Calculated properties

With HSE06@PBE, we obtain for orthorhombic AlAsGa2P2 [Imm2, #44] a computed largest gap near EF of 2.145 eV and a computed E_gap (HOMO-LUMO) of 2.145 eV.